First-principles data

## o-Hf<sub>0.5</sub>Zr<sub>0.5</sub>O<sub>2</sub>(100)/a-SiO<sub>2</sub> heterostructure, O vacancy (charge +2; 3.0 Å into the orthorhombic Hf0.5Zr0.5O2 from the interface; nearest its centre are O at 2.2 Å, O at 2.2 Å and Hf at 2.3 Å) in a stack
PBEsol on HSE06 geometries results
remark: atoms' shifts narrowly missed their lab check; one small model of the interface; the alloy is an ordered stand-in
defect-induced O 1s XPS binding energy shift in the initial-state approximation for the one atom of the lower-valued of 2 types located 2.2 Å from the center of the defect: 0.33 eV
defect-induced O 1s core-level binding energy shift (initial-state approximation, single atom at 2.2 Å from the defect centre, higher-valued of 2 groups there): 0.75 eV
defect-induced Hf 4f core-level binding-energy shift without final-state effects, for an individual atom 2.3 Å from the defect centre: 0.31 eV
defect-induced Zr 3d core-level binding-energy shift without final-state effects, for an individual atom 2.4 Å from the defect centre: 0.38 eV
defect-induced O 1s XPS binding energy shift in the initial-state approximation for the one atom of the lower-valued of 2 types located 2.4 Å from the center of the defect: 0.27 eV
defect-induced O 1s core-level binding energy shift (initial-state approximation, single atom at 2.4 Å from the defect centre, higher-valued of 2 groups there): 0.42 eV

## SiO2 on the polar faces of GaN, O vacancy (charge 0; 2.5 Å into the amorphous SiO2 from the interface at the Ga face (0001) of GaN; nearest its centre are Si at 1.4 Å, Si at 1.4 Å and O at 2.1 Å) in a stack
PBEsol on HSE06 geometries results
remark: atoms' shifts narrowly missed their lab check; one small model of the interface
defect-induced initial-state O 1s binding-energy shift for one atom 2.6 Å from the defect center (2nd highest value among 3 site types at that distance): 0.05 eV
initial-state O 1s core-electron binding energy shift (ΔCEBE) induced by the defect on one atom lying 2.6 Å from its centre, the highest in value of 3 classes at that radius: 0.11 eV
defect-induced O 1s core-level binding-energy shift without final-state effects, for an individual atom 3.0 Å from the defect centre: 0.10 eV
defect-induced Si 2p core-level binding-energy shift without final-state effects, for an individual atom 3.3 Å from the defect centre: 0.06 eV
defect-induced Si 2p core-level binding-energy shift without final-state effects, for an individual atom 3.4 Å from the defect centre: -0.12 eV
defect-induced O 1s core-level binding-energy shift without final-state effects, for an individual atom 3.5 Å from the defect centre: 0.06 eV

## model 2 of an amorphous SiO<sub>2</sub> film on amorphous InGaZnO<sub>4</sub>, O vacancy (charge +2; 5.7 Å into the amorphous SiO2 from the interface; nearest its centre are Si at 1.9 Å, O at 1.9 Å and O at 2.0 Å) in a stack
PBEsol on HSE06 geometries results
remark: atoms' shifts narrowly missed their lab check; one small model of the interface; atoms move off their sites
defect-induced O 1s core-level binding-energy shift without final-state effects, for an individual atom 2.7 Å from the defect centre: 1.77 eV
defect-induced Si 2p core-level binding-energy shift without final-state effects, for an individual atom 2.8 Å from the defect centre: 2.21 eV
defect-induced Si 2p core-level binding-energy shift without final-state effects, for an individual atom 2.9 Å from the defect centre: 1.57 eV
defect-induced Si 2p core-level binding-energy shift without final-state effects, for an individual atom 3.0 Å from the defect centre: 2.06 eV
defect-induced Si 2p core-level binding-energy shift without final-state effects, for an individual atom 3.2 Å from the defect centre: 1.51 eV
defect-induced O 1s XPS binding energy shift in the initial-state approximation for the one atom of the lower-valued of 2 types located 3.3 Å from the center of the defect: 1.40 eV

## a-HfO<sub>2</sub>/ML-WSe<sub>2</sub>, O dangling bond (backed by one Hf) with Cl in place of the O (charge 0; 1.2 Å into the amorphous HfO2 from the interface; nearest its centre are Cl at 0.0 Å, Hf at 2.4 Å and O at 3.0 Å) in a stack
PBEsol on HSE06+D3(BJ) geometries results
remark: atoms' shifts narrowly missed their lab check; one small model of the interface
initial-state ΔBE(O 1s) due to the defect (avg. of 2 atoms, lower ΔBE of 2 site types 3.4 Å from defect center): 0.03 eV
defect-induced O 1s core-level binding energy shift (initial-state approximation, single atom at 3.4 Å from the defect centre, higher-valued of 2 groups there): 0.08 eV
defect-induced O 1s core-level binding-energy shift without final-state effects, for an individual atom 3.5 Å from the defect centre: -0.04 eV
defect-induced Se 3d core-level binding-energy shift without final-state effects, for an individual atom 3.7 Å from the defect centre: -0.04 eV
defect-induced Hf 4f core-level binding-energy shift without final-state effects, for an individual atom 3.7 Å from the defect centre: -0.04 eV
defect-induced Hf 4f core-level binding-energy shift without final-state effects, for an individual atom 3.8 Å from the defect centre: 0.00 eV

## a-Al<sub>2</sub>O<sub>3</sub>/a-InGaZnO<sub>4</sub> stack, In on Al's site (charge 0; 1.4 Å into the amorphous Al2O3 from the interface; nearest its centre are In at 0.0 Å, O at 2.0 Å and O at 2.0 Å) in a stack
PBEsol on HSE06 geometries results
remark: atoms' shifts narrowly missed their lab check; one small model of the interface; includes a wider rearrangement of the stack; atoms move off their sites
defect-induced O 1s core-level binding-energy shift without final-state effects, for an individual atom 3.3 Å from the defect centre: 0.06 eV
defect-induced Ga 2p core-level binding-energy shift without final-state effects, for an individual atom 3.4 Å from the defect centre: 0.14 eV

## a-Al<sub>2</sub>O<sub>3</sub>/a-InGaZn<sub>4</sub>O<sub>7</sub> stack, Sn on Zn's site with added H (charge +1; 6.2 Å into the amorphous InGaZn4O7 from the interface; nearest its centre are O at 1.4 Å, O at 1.6 Å and H at 1.7 Å) in a stack
PBEsol on HSE06 geometries results
remark: atoms' shifts narrowly missed their lab check; one small model of the interface; includes a wider rearrangement of the stack
defect-induced O 1s core-level binding-energy shift without final-state effects, for an individual atom 3.5 Å from the defect centre: 0.42 eV
defect-induced Zn 2p core-level binding-energy shift without final-state effects, for an individual atom 3.5 Å from the defect centre: 0.19 eV
defect-induced Zn 2p core-level binding-energy shift without final-state effects, for an individual atom 3.7 Å from the defect centre: 0.32 eV
defect-induced In 3d core-level binding-energy shift without final-state effects, for an individual atom 4.4 Å from the defect centre: -0.23 eV
defect-induced Zn 2p core-level binding-energy shift without final-state effects, for an individual atom 4.6 Å from the defect centre: 0.32 eV

## Al<sub>2</sub>O<sub>3</sub>/4H-SiC(0001) stack, interstitial H (charge +1; 1.2 Å into the amorphous Al2O3 from the interface at the Si face (0001) of 4H-SiC; nearest its centre are H at 0.0 Å, O at 1.0 Å and Si at 2.3 Å) in a stack
PBEsol on HSE06 geometries results
remark: atoms' shifts narrowly missed their lab check; one small model of the interface
defect-induced O 1s XPS binding energy shift in the initial-state approximation for the one atom of the lower-valued of 2 types located 3.3 Å from the center of the defect: 0.33 eV
defect-induced O 1s core-level binding energy shift (initial-state approximation, single atom at 3.3 Å from the defect centre, higher-valued of 2 groups there): 0.48 eV
defect-induced Si 2p core-level binding-energy shift without final-state effects, for an individual atom 3.3 Å from the defect centre: 0.37 eV
defect-induced Al 2p core-level binding-energy shift without final-state effects, for an individual atom 3.4 Å from the defect centre: 0.21 eV

## monoclinic HfO<sub>2</sub>(010) sandwiched between Mo(110) electrodes with 5.6 additional O atoms/nm², O vacancy (1.7 Å into the monoclinic HfO2(010) from the electrode's outer plane; nearest its centre are Hf at 2.0 Å, Mo at 2.1 Å and Mo at 2.2 Å) in a stack
PBEsol on r2SCAN geometries results
remark: atoms' shifts narrowly missed their lab check; one small model of the interface
defect-induced O 1s core-level binding-energy shift without final-state effects, for an individual atom 2.5 Å from the defect centre: 0.17 eV
defect-induced O 1s core-level binding-energy shift without final-state effects, for an individual atom 2.9 Å from the defect centre: 0.02 eV
defect-induced Mo 3d core-level binding-energy shift without final-state effects, for an individual atom 3.0 Å from the defect centre: 0.07 eV
defect-induced O 1s core-level binding-energy shift without final-state effects, for an individual atom 3.2 Å from the defect centre: -0.01 eV
defect-induced O 1s core-level binding-energy shift without final-state effects, for an individual atom 3.3 Å from the defect centre: -0.07 eV
defect-induced Mo 3d core-level binding-energy shift without final-state effects, for an individual atom 3.3 Å from the defect centre: -0.04 eV

## HfO<sub>2</sub>-on-SiO<sub>2</sub> dielectric stack on the (001) surface of silicon, O vacancy (charge +2; 0.9 Å into the amorphous SiO2 from the SiO2/HfO2 interface nearest the channel's upper face; nearest its centre are O at 2.4 Å, O at 2.4 Å and Si at 2.9 Å) in a stack
PBEsol on HSE06 geometries results
remark: atoms' shifts narrowly missed their lab check; one small model of the interface; includes a wider rearrangement of the stack; atoms move off their sites; a lower structure may be missing
defect-induced O 1s core-level binding-energy shift without final-state effects, for an individual atom 3.1 Å from the defect centre: 0.35 eV
defect-induced Hf 4f core-level binding-energy shift without final-state effects, for an individual atom 3.1 Å from the defect centre: 0.40 eV
defect-induced O 1s core-level binding-energy shift without final-state effects, for an individual atom 3.2 Å from the defect centre: -0.18 eV
defect-induced Si 2p core-level binding-energy shift without final-state effects, for an individual atom 3.2 Å from the defect centre: 0.57 eV
defect-induced O 1s core-level binding-energy shift without final-state effects, for an individual atom 3.3 Å from the defect centre: 0.27 eV
defect-induced O 1s core-level binding-energy shift without final-state effects, for an individual atom 3.4 Å from the defect centre: 0.75 eV